According to PBE, antimony incorporated on the selenium sublattice (Sb_Se) in NaCuSe (sodium copper selenide) (Cmme, no. 67) (12.5% Sb doping, +0.8% biaxial strain in the (110) plane) (remark: doubtful) has a total spin magnetic moment of the cell of 0.196 μ_B and a maximum spin magnetic moment on a single atom of 0.024 μ_B.

According to PBEsol, Li2NaN3O6 (Imm2, no. 44) (remark: doubtful) has a hole effective mass mh* harmonically averaged over directions of 2.885 mₑ.

According to LDA, a slab cut parallel to the (101) plane of AgIn2 intermetallic (with a thickness of about 9 Å) has a work function φ of 4.29 eV.

According to PBEsol, magnesium incorporated on the calcium sublattice (Mg_Ca) in Ca3NbO4 (calcium niobium oxide) (Pm-3m, no. 221) (1 of 12 replaced) has a density of states within about 0.4 eV of the Fermi energy of 0.385 states/eV per atom.

At the PBE level, titanium incorporated on the hafnium sublattice (Ti_Hf) in BaHfAl4 intermetallic (F-43m, no. 216) (1 of 4 replaced) shows a DOS spin polarization near EF of 6.57 %.

At the PBE level, arsenic incorporated on the selenium sublattice (As_Se) in LaNaOSe (R3m, no. 160) (1 of 13 replaced) shows a calculated largest Eg near the Fermi energy of 1.475 eV and a calculated HOMO-LUMO gap of 0.000 eV.

At the PET-OMat-S (machine-learned potential) level, TaSnSe4 (tantalum tin selenide) (P2/m, no. 10) (remark: doubtful: it includes the strain energy of another functional's geometry) shows an E_f of -0.54 eV atom⁻¹.

At the WC level, a neutral O vacancy in LaZnPO (P4/nmm) (under -2.4% of biaxial strain in the (001) plane (on the ordered crystal's own axes), 32-atom cell, from the pure elements) (remark: doubtful: it includes the strain energy of another functional's geometry) shows a defect formation energy of 6.30 eV.

According to r2SCAN, the (100) surface of Ti2SiGe3 (C2) (4.3 Å film) has a calculated band gap of 0.00 eV.

According to PBE, a (010)-oriented surface of Si2CGe (Cm, no. 8) (d_slab = 5.2 Å) has a density of states within about 0.2 eV of the Fermi energy of 0.406 states/eV per atom.

According to PET-MAD-S 1.6+D3(BJ) (machine-learned potential), an ultrathin sheet of BiTeI (P3m1, no. 156) (1L nanosheet) has a cleaving energy of 0.27 J/m².

At the PBEsol level, the (111) surface of NiCu2 (Fm-3m) (9.3 Å film) shows a work function φ of 5.21 eV.